According to r²SCAN, nitrogen at the Σ5 (310)[001] symmetric tilt grain boundary in fcc rhodium (area per solute atom of 0.91 nm²) (remark: this method missed its lab check) has a solute trapping energy at the most stable trap site relative to an interstitial site in bulk Rh, negative if trapped of -1.34 eV.